Simulation summary

cyclo[CH<sub>2</sub>CH<sub>2</sub>CH<sub>2</sub>CH<sub>2</sub>CH<sub>2</sub>CH<sub>2</sub>CH<sub>2</sub>CH<sub>2</sub>]/PtSi(011), Si-terminated (axes b < a < c) by detailed balance with unit sticking on optB88-vdW//rev-vdW-DF2 (remark: the same calculation in rev-vdW-DF2 missed its lab check on binding energies) => desorption rate constant at 200 °C, log10(k/s⁻¹) 9.1, desorption rate constant at 300 °C, log10(k/s⁻¹) 10.3, desorption rate constant at 400 °C, log10(k/s⁻¹) 11.1
bare Ru(0001), reaction [C4H9S]* + Ru(EtCp)(NC4H4) → EtCp* + [C4H9S]Ru(NC4H4) (Ru(EtCp)(NC4H4) = (ethylcyclopentadienyl)(pyrrolyl)ruthenium) at a full inhibitor layer of butanethiol (bound by BuSH → C4H9S* + ½ H2; 5.7 per nm²), 1.57 nm² cell, gas at 10 Pa by transition-state theory on optB88-vdW//r2SCAN+rVV10 (remark: not checked against measurements; a structure isn't fully relaxed; an inhibitor lifts off the surface, over an unknown barrier; from a constrained structure, not a true saddle; its electronic state is in doubt; with estimated vibrations) => common logarithm of the forward reaction rate coefficient (per second, from the adsorbed state) at 250 °C -44.7
atomic C adsorbed on Si-terminated C54-TiSi2(111) precovered with 13.2 Si per nm², 1.36 nm² cell by r2SCAN+rVV10//rev-vdW-DF2 (remark: the same calculation in rev-vdW-DF2 missed its lab check on clean surfaces; the surface itself rearranges; the search may have missed a lower arrangement of the layer) => adsorption energy penalty vs. the clean surface (positive = weaker binding) -0.24 eV
amorphous indium-zinc oxide (1:5 In:Zn), Zn atom (neighbours O at 1.87, 1.91, 1.98 and 2.01 Å; nearest metal Zn at 2.77 Å; 3.29 Å from the defect) at interstitial H (charge 0; as H on metal; nearest metals Zn at 1.7 Å, Zn at 1.8 Å, Zn at 2.1 Å, Zn at 3.0 Å and Zn at 3.1 Å) by HSE06 on r2SCAN geometries (remark: a learned potential made the glass; the structure isn't a minimum in HSE06; the isotropic part lacks core polarization; this form is never the stable one in HSE06) => a<sub>iso</sub>(⁶⁷Zn) -6.8 MHz, ⁶⁷Zn HFC tensor principal value of least magnitude -5.5 MHz, ⁶⁷Zn hyperfine principal value (intermediate in magnitude) -6.8 MHz, largest-magnitude principal value of the ⁶⁷Zn hyperfine tensor -7.9 MHz
the reaction HCHO* → HCO* + H* on Mo/Si-terminated tetragonal MoSi2(110) by harmonic transition-state theory on rev-vdW-DF2 (remark: this method missed its lab check on barriers) => decadic logarithm of the forward rate coefficient in s⁻¹ at 200 °C 8.5, decadic logarithm of the forward rate coefficient in s⁻¹ at 300 °C 9.4, decadic logarithm of the forward rate coefficient in s⁻¹ at 400 °C 10.0, base-10 logarithm of the per-site reverse rate constant in s⁻¹ at 300 °C and unit coverages 8.1, reactive sticking coefficient at 300 °C (log10) 0.0
bare (101) surface of anatase TiO<sub>2</sub>, ordered monolayer of the alcohol C18H38O (R-OH → RO* + H*, R = octadecyl, H* on a surface anion), packing density 2.58 molecules/nm², 1 per supercell by optB88-vdW on rev-vdW-DF2 geometries (remark: this kind of calculation missed its lab check; such changes were mostly too negative; protons moved, so the layer isn't quite the equation's product) => coating-induced vacuum level shift without band bending -1.32 eV
reaction Ru(Me-amd)2* → Ru(Me-amd)* + Me-amd* on Al-terminated RuAl(100), Me-amd: N,N'-dimethylacetamidinate by harmonic transition-state theory on RPBE//rev-vdW-DF2 (remark: the saddle has no imaginary mode on a rigid slab; the saddle is mainly another motion than the bond's breaking) => decadic logarithm of the forward rate coefficient in s⁻¹ at 200 °C 5.2, decadic logarithm of the forward rate coefficient in s⁻¹ at 300 °C 6.9, decadic logarithm of the forward rate coefficient in s⁻¹ at 400 °C 8.1, base-10 logarithm of the per-site reverse rate constant in s⁻¹ at 300 °C and unit coverages 0.4
nickel zinc germanide Ni<sub>2</sub>Zn<sub>3</sub>Ge (space group Fd-3m), r2SCAN-relaxed structure by LAK + Boltzmann transport with a constant mean free path (remark: not checked against measurements) => [ρ(B) − ρ(0)]/ρ(0) (orbital, B ⊥ J, mean of three axes, Bλ = 100 T nm) 3.6 %, [ρ(B) − ρ(0)]/ρ(0) (orbital, B ⊥ J, mean of three axes, Bλ = 1000 T nm) 55 %, three-axis-averaged longitudinal orbital magnetoresistance at Bλ = 100 T·nm 2.2 %, three-axis-averaged longitudinal orbital magnetoresistance at Bλ = 1000 T·nm 36 %
Pt(111)/amorphous Al<sub>2</sub>O<sub>3</sub>/Pt(111) stack, Al atom (bonded to 6 O at 1.79 to 2.27 Å; 3.9 Å into the amorphous Al2O3 from the electrode's outer plane) in a stack by PBEsol ΔSCF on r2SCAN geometries (remark: atoms' shifts narrowly missed their lab check; one small model of the interface; the oxide's binding energies are probably too high) => E<sub>B</sub>(Al 2p) relative to E<sub>F</sub>, calibrated to one measured peak 73.93 eV
isolated K atom on unsupported graphene with a divacancy whose rim has 4 C sites occupied by N by r2SCAN+rVV10 (remark: this method missed its lab check) => binding energy at the global-minimum site with respect to the free atom, positive if bound 3.44 eV, ΔE<sub>TS</sub> for atom permeation, referenced to the gas-phase atom 0.89 eV, adsorption energy at the most stable site relative to bulk K, negative if more stable than the bulk -2.52 eV, transition-state energy for passing through the sheet, relative to bulk K 1.81 eV, energy at the most stable site relative to an adatom on the pristine sheet -1.98 eV, energy of the penetration transition state referenced to the adatom on the pristine sheet 2.35 eV
F⁻ + ZrH⁺ ion-pair channel of gas-phase ZrHF under electron impact by r2SCAN-D4//ωB97X-D3(BJ) (remark: not checked against measurements) => thermochemical reaction threshold ΔE(0 K) 10.20 eV
gaseous Zn(vinyl)2, name: divinylzinc by r2SCAN-D4//ωB97X-D3(BJ) (remark: not checked against measurements; the ion is at best metastable) => adiabatic electron affinity -0.23 eV, VDE of the anion 0.58 eV
second intermediate in the aqueous cleavage of the Si-N bond of SiF3-N(SiH3)2 (a cluster model of silicon nitride) by water (helped by F⁻), 3 further explicit waters, etchant at 1 mol/L, associative path; at this point: adduct by B3LYP-D4/C-PCM => Si–N(leaving group) distance 1.802 angstrom, Si-O bond length (entering group) 1.963 angstrom, angle between the newly bound group and the leaving group at the reaction center 179 deg
gas-phase dissociative electron attachment e⁻ + GeH2Et2 → GeHEt2 + H⁻ by B2GP-PLYP-D3(BJ)//ωB97X-D3(BJ) (remark: not checked against measurements) => thermochemical reaction threshold ΔE(0 K) 3.03 eV
aminated monoclinic HfO<sub>2</sub> (001), bearing 3.8 bridging NH<sub>2</sub> per nm² and 3.8 bridging OH per nm², etch step *Hf + *OH + HCl(g) + H2O(g) → *Hf-Cl + H2O(g) + H2O(g) (HCl turning OH into H2O, with H2O as the proton's relay), periodic surface cell, 1.06 nm² in area by r2SCAN+rVV10 (remark: not checked against measurements; the surface is metastable, as it has a lower form) => total adsorption energy of both molecules before reaction, negative if bound -0.88 eV, reaction energy from the separated reactants to the separated products, at the best site found 0.69 eV
amorphous indium gallium zinc oxide with an atomic ratio of In:Ga:Zn = 2:2:1, O atom (bonded to 2 In, 1 Ga and 1 Zn; to 1 In, 1 Ga and 1 Zn without the defect; 3.49 Å from the defect) at interstitial H (charge +1; as a hydroxyl; nearest metals Zn at 2.5 Å, Zn at 2.7 Å, Ga at 2.8 Å, In at 2.8 Å and In at 2.9 Å) by DFT (r2SCAN) (remark: such values missed their lab check; a learned potential made the glass) => ¹⁷O quadrupole coupling constant (C_Q) -2.83 MHz, quadrupole asymmetry parameter η 0.64